Calculated properties

BiCuOS [P4/nmm]
functional: r²SCAN
mean Bader atomic volume of bismuth: 18.3 Å³
mean Bader atomic volume of copper: 12.2 Å³
mean Bader atomic volume of oxygen: 12.1 Å³
mean Bader atomic volume of sulfur: 21.7 Å³

monoclinic CuBiO2 [C2/m, No. 12]
functional: r²SCAN
mean Bader atomic volume of bismuth: 20.2 Å³
mean Bader atomic volume of copper: 20.6 Å³
mean Bader atomic volume of oxygen: 14.0 Å³

RbKLiAlF6 [R-3m]
functional: r²SCAN
mean Bader atomic volume of rubidium: 21.8 Å³
mean Bader atomic volume of potassium: 17.9 Å³
mean Bader atomic volume of lithium: 3.1 Å³
mean Bader atomic volume of aluminum: 3.0 Å³
mean Bader atomic volume of fluorine: 13.9 Å³

hexagonal AlRh3 [P63/mmc, No. 194]
functional: r²SCAN
mean Bader atomic volume of rhodium: 16.4 Å³
mean Bader atomic volume of aluminum: 5.4 Å³

tetragonal Ba2ICl3 [P-4m2, No. 115]
functional: r²SCAN+rVV10
mean Bader atomic volume of barium: 27.5 Å³
mean Bader atomic volume of iodine: 47.4 Å³
mean Bader atomic volume of chlorine: 34.8 Å³

orthorhombic GaAg2 [Cmcm, No. 63]
functional: r²SCAN
mean Bader atomic volume of silver: 17.5 Å³
mean Bader atomic volume of gallium: 15.7 Å³

YMg2Pd4In [R-3m]
functional: r²SCAN
mean Bader atomic volume of yttrium: 14.1 Å³
mean Bader atomic volume of magnesium: 5.9 Å³
mean Bader atomic volume of palladium: 24.4 Å³
mean Bader atomic volume of indium: 17.8 Å³

rhombohedral SbS24I3 [R3m, No. 160]
functional: r²SCAN+rVV10
mean Bader atomic volume of antimony: 26.6 Å³
mean Bader atomic volume of sulfur: 25.3 Å³
mean Bader atomic volume of iodine: 45.1 Å³

tetragonal Zn2AuNb [P4/mmm, No. 123]
functional: r²SCAN
mean Bader atomic volume of niobium: 16.6 Å³
mean Bader atomic volume of gold: 19.2 Å³
mean Bader atomic volume of zinc: 13.6 Å³

tetragonal Pt4CaSr2Ge3 [P-4m2, No. 115]
functional: r²SCAN
mean Bader atomic volume of strontium: 18.2 Å³
mean Bader atomic volume of calcium: 12.7 Å³
mean Bader atomic volume of platinum: 26.2 Å³
mean Bader atomic volume of germanium: 18.5 Å³

Ti4SnSb [I4mm]
functional: r²SCAN
mean Bader atomic volume of titanium: 13.5 Å³
mean Bader atomic volume of tin: 29.9 Å³
mean Bader atomic volume of antimony: 30.5 Å³

tetragonal LaSF (lanthanum fluoride sulfide) [P4/nmm, No. 129]
functional: r²SCAN
mean Bader atomic volume of lanthanum: 18.8 Å³
mean Bader atomic volume of sulfur: 26.4 Å³
mean Bader atomic volume of fluorine: 12.2 Å³

orthorhombic ZnAu2Ag [Cmmm, No. 65]
functional: r²SCAN
mean Bader atomic volume of silver: 15.3 Å³
mean Bader atomic volume of gold: 19.4 Å³
mean Bader atomic volume of zinc: 12.4 Å³

MnFeCo6 [Amm2]
functional: r²SCAN
mean Bader atomic volume of manganese: 10.5 Å³
mean Bader atomic volume of iron: 10.9 Å³
mean Bader atomic volume of cobalt: 11.6 Å³

orthorhombic AgRh5Y6 [Immm, No. 71]
functional: r²SCAN
mean Bader atomic volume of yttrium: 14.9 Å³
mean Bader atomic volume of rhodium: 26.4 Å³
mean Bader atomic volume of silver: 24.7 Å³

tetragonal NaFrCl2 [P4/nmm, No. 129]
functional: r²SCAN+rVV10
mean Bader atomic volume of francium: 44.6 Å³
mean Bader atomic volume of sodium: 9.0 Å³
mean Bader atomic volume of chlorine: 37.4 Å³

triclinic C10H14B2Cl4N2O4Pd [P-1, No. 2]
functional: r²SCAN+rVV10
mean Bader atomic volume of chlorine: 29.4 Å³

PdZn3 [I4/mmm]
functional: r²SCAN
mean Bader atomic volume of palladium: 17.7 Å³
mean Bader atomic volume of zinc: 12.6 Å³

Ca3RhZn3 [C2/m]
functional: r²SCAN
mean Bader atomic volume of calcium: 16.0 Å³
mean Bader atomic volume of rhodium: 28.9 Å³
mean Bader atomic volume of zinc: 29.0 Å³

orthorhombic ZrZnCa2S5 [Cmc21, No. 36]
functional: r²SCAN
mean Bader atomic volume of calcium: 13.8 Å³
mean Bader atomic volume of zinc: 12.4 Å³
mean Bader atomic volume of zirconium: 12.4 Å³
mean Bader atomic volume of sulfur: 28.2 Å³

cubic Zn4RuZr [F-43m, No. 216]
functional: r²SCAN
mean Bader atomic volume of zirconium: 13.8 Å³
mean Bader atomic volume of ruthenium: 20.2 Å³
mean Bader atomic volume of zinc: 13.1 Å³

CaLa2YSe4 [P2/m]
functional: r²SCAN+rVV10
mean Bader atomic volume of calcium: 13.5 Å³
mean Bader atomic volume of lanthanum: 23.7 Å³
mean Bader atomic volume of yttrium: 16.2 Å³
mean Bader atomic volume of selenium: 33.2 Å³

cubic Rh4Ca3Si4 [I-43m, No. 217]
functional: r²SCAN
mean Bader atomic volume of calcium: 13.8 Å³
mean Bader atomic volume of rhodium: 23.0 Å³
mean Bader atomic volume of silicon: 17.4 Å³

hexagonal AgCrSe2 (silver chromium diselenide) [P63/mmc, No. 194]
functional: r²SCAN
mean Bader atomic volume of silver: 27.4 Å³
mean Bader atomic volume of chromium: 10.6 Å³
mean Bader atomic volume of selenium: 26.6 Å³

orthorhombic CuPbRbF6 [Imma, No. 74]
functional: r²SCAN+U
mean Bader atomic volume of rubidium: 27.4 Å³
mean Bader atomic volume of lead: 20.9 Å³
mean Bader atomic volume of copper: 7.0 Å³
mean Bader atomic volume of fluorine: 15.4 Å³

hexagonal Ir3Sc3Ge2Si [P-62m, No. 189]
functional: r²SCAN
mean Bader atomic volume of scandium: 10.2 Å³
mean Bader atomic volume of iridium: 21.8 Å³
mean Bader atomic volume of germanium: 18.9 Å³
mean Bader atomic volume of silicon: 10.7 Å³

monoclinic Ag2AcO4 [C2/c, No. 15]
functional: r²SCAN
mean Bader atomic volume of silver: 15.1 Å³
mean Bader atomic volume of actinium: 20.6 Å³
mean Bader atomic volume of oxygen: 12.7 Å³

rhombohedral Pt3Sc4 [R-3, No. 148]
functional: r²SCAN
mean Bader atomic volume of scandium: 10.9 Å³
mean Bader atomic volume of platinum: 29.3 Å³

tetragonal AuCaSr [I4mm, No. 107]
functional: r²SCAN
mean Bader atomic volume of strontium: 25.5 Å³
mean Bader atomic volume of calcium: 27.1 Å³
mean Bader atomic volume of gold: 45.0 Å³

K2MgPu3O12 [P-1]
functional: r²SCAN+U
mean Bader atomic volume of potassium: 23.1 Å³
mean Bader atomic volume of magnesium: 4.6 Å³
mean Bader atomic volume of plutonium: 13.5 Å³
mean Bader atomic volume of oxygen: 16.5 Å³

rhombohedral ZnMgSeS [R3m, No. 160]
functional: r²SCAN
mean Bader atomic volume of magnesium: 6.5 Å³
mean Bader atomic volume of zinc: 14.4 Å³
mean Bader atomic volume of selenium: 34.5 Å³
mean Bader atomic volume of sulfur: 35.8 Å³

tetragonal Co2CaGe2 [I4/mmm, No. 139]
functional: r²SCAN
mean Bader atomic volume of calcium: 13.0 Å³
mean Bader atomic volume of cobalt: 14.1 Å³
mean Bader atomic volume of germanium: 19.4 Å³